Calculated properties

formula; system; method; remark; result
SiMe3(NHSiMe3) adsorbed on bare rutile SnO2(110); molecular adsorption, coverage 0.78 nm⁻²; r2SCAN+rVV10; "not checked against measurements; depends on the slab's thickness; at best metastable, as a reacted form is lower in r2SCAN+rVV10"; adsorption energy, negative when adsorption is favourable -2.26 eV
GaP; Li substitutional on Ga (LiGa), charge -1, spin 1/2, about C3v symmetry, nucleus: Ga with 4 P at 2.34 to 2.38 Å, 2.34 Å from the atom with the most spin, mean of 3 alike; PBEsol on HSE06 geometries; the isotropic part lacks core polarization; "gallium-69 contact hyperfine constant -24.0 MHz; ⁶⁹Ga anisotropic hyperfine parameter b (A∥ = a + 2b) 2.04 MHz"
reaction cyclo[C(CHCH2)CHCHCHCH]* → cyclo[C(CCH2)CHCHCHCH]* + H* on Ru/Si-terminated CsCl-type RuSi(110) precovered with 14.4 Si per nm²; lateral cell area: 0.97 nm²; RPBE//rev-vdW-DF2; "the surface itself rearranges; the layer rearranges into a higher form than its reference, and a lower one may exist; the barrier may be too high, as the path starts above the reactants' lowest state"; activation energy from the adsorbed reactant 1.80 eV
amorphous oxide of In and Ga in the atomic ratio 3:1; "In atom (neighbours O at 2.08, 2.12, 2.15, 2.20 and 2.43 Å; nearest metal Ga at 3.12 Å; 2.33 Å from the defect) at an O vacancy with one H 2.6 Å away (charge 0; as H on metal; the missing O was bonded to 2 In and 1 Ga; the metals nearest to the vacant site are Ga at 1.9 Å, In at 2.3 Å, In at 2.3 Å, Ga at 3.0 Å and In at 3.4 Å)"; HSE06 on r2SCAN geometries; "not checked against measurements; a learned potential made the glass; this method's Ga and In couplings were 30 to 70% too small in two measured radicals; the isotropic part lacks core polarization; this form is never the stable one in HSE06"; "isotropic hyperfine parameter a for In-115 208 MHz; ¹¹⁵In hyperfine coupling tensor principal component (smallest in magnitude) 197 MHz; principal value of A(¹¹⁵In) with the second-largest magnitude 198 MHz; A_max(¹¹⁵In) (hyperfine principal value of largest magnitude) 229 MHz"
gaseous InMe2(StBu); name: (tert-butanethiolato)dimethylindium; G0W0@ωB97X-D3(BJ)//ωB97X-D3(BJ); not checked against measurements; "negative of the energy of occupied level 2 relative to vacuum, counted from the highest, degenerate levels grouped 9.1 eV; negative of the energy of occupied level 3 relative to vacuum, counted from the highest, degenerate levels grouped 9.5 eV; negative of the energy of occupied level 4 relative to vacuum, counted from the highest, degenerate levels grouped 10.9 eV; negative of the energy of occupied level 5 relative to vacuum, counted from the highest, degenerate levels grouped 12.0 eV; negative of the energy of occupied level 6 relative to vacuum, counted from the highest, degenerate levels grouped 12.8 eV; negative of the energy of occupied level 7 relative to vacuum, counted from the highest, degenerate levels grouped 13.1 eV"
non-crystalline In–Ga–Zn oxide with [In]:[Ga]:[Zn] = 1:1:4; "O atom (bonded to 2 In and 2 Zn; 2.96 Å from the defect) at interstitial H (charge +1; as a hydroxyl; nearest metals Zn at 2.4 Å, Ga at 2.4 Å, Zn at 2.6 Å, In at 2.7 Å and Ga at 2.8 Å)"; r2SCAN; "not checked against measurements; a learned potential made the glass; includes a lasting rearrangement of the glass; without the cell's charged background, about 0.2 eV higher per unit of positive charge; with the core hole its sign may differ"; "ΔE_B(O 1s, initial state) with respect to the pristine-film O average 0.48 eV; initial-state O 1s core-level shift (CLS) from the same atom's binding energy in the pristine structure 0.21 eV"
amorphous InGaZnO4; "O atom (bonded to 1 In and 2 Ga; 2.41 Å from the defect) at an O vacancy holding one H (charge -1; as H on metal; the missing O was bonded to 2 Ga and 1 Zn; nearest metals Ga at 1.5 Å, Ga at 1.5 Å, Zn at 2.0 Å, Zn at 3.8 Å and In at 3.8 Å)"; HSE06 on r2SCAN geometries; "such values missed their lab check; a learned potential made the glass; metals trap two of the electrons, and in HSE06 such forms are almost never as stable as charge +1"; ¹⁷O C_Q 7.24 MHz
H at the Σ9 (114)[1-10] symmetric tilt grain boundary in fcc Cu; interstitial solute, N/A = 3.69 nm⁻²; PBEsol + Landauer transport; "the same calculation in r2SCAN missed its lab check on pure metals' clean boundaries; a lower structure may exist; may not be converged"; "impurity-induced excess boundary resistance (resistance × area) 0.090 fΩ m²; area-specific resistance 0.208 fΩ m²; mean reflection coefficient for electrons 19.1 %; Landauer conductance per unit area 0.9183 ×10¹⁵ S/m²"
F incorporated interstitially just under the mixed Si–Ti termination of TiSi(210); axes b < c < a, the most weakly bound atom of an adsorbed layer of 10.3 F atoms/nm² (10 per cell), with the others left on the surface, most stable site up to 2.15 Å deep; rev-vdW-DF2; metastable, as a structure with a displaced host atom lies over 1 eV lower; "perpendicular height of fluorine measured from the outermost atoms of the clean surface -1.64 Å; distance from the fluorine atom to its nearest titanium neighbor 2.09 Å; distance from the fluorine atom to its nearest silicon neighbor 2.38 Å; shortest distance from this fluorine atom to another fluorine atom of the layer 3.77 Å; Bader charge on F -0.88 e"
reaction of SiCl(NH2)3 with NH3 to form Si(NH2)4 and HCl in the gas phase; -; ωB97M-V//ωB97X-D3(BJ); -; "298 K reaction enthalpy 41.0 kJ/mol; Gibbs free energy change for the reaction at 100 °C and 1 bar 50.1 kJ/mol; Gibbs free energy change for the reaction at 200 °C and 1 bar 52.3 kJ/mol; Gibbs free energy change for the reaction at 300 °C and 1 bar 54.3 kJ/mol; Gibbs free energy change for the reaction at 400 °C and 1 bar 56.2 kJ/mol"
amorphous oxide of In and Zn in the atomic ratio 1:2; "Zn atom (bonded to 4 O; to 5 O without the defect; 3.59 Å from the defect) at an O vacancy (charge +2; the missing O was bonded to 2 In and 2 Zn; nearest metals In at 2.4 Å, In at 2.4 Å, Zn at 2.5 Å, Zn at 2.5 Å and Zn at 2.8 Å)"; r2SCAN; "not checked against measurements; a learned potential made the glass; includes a lasting rearrangement of the glass; without the cell's charged background, about 0.2 eV higher per unit of positive charge; with the core hole its sign may differ"; "ΔE_B(Zn 1s, initial state) with respect to the pristine-film Zn average -0.50 eV; initial-state Zn 1s core-level shift (CLS) from the same atom's binding energy in the pristine structure 0.10 eV"
interstitial O near the interface of orthorhombic Hf0.5Zr0.5O2(100) on amorphous SiO2; 0.5 Å into the amorphous SiO2 from interface 2, bonded to 1 O + 1 Zr at charge 0, bonded to 1 Hf + 1 Si + 1 Zr at charge -2; HISS; "one site in one model; shallow levels aren't counted; the defect moves or rebonds away from this site"; "lowest-formation-energy charge state at the VBM of orthorhombic Hf0.5Zr0.5O2 0.00 e; equilibrium defect charge state for E_F at the orthorhombic Hf0.5Zr0.5O2 CBM -2 e"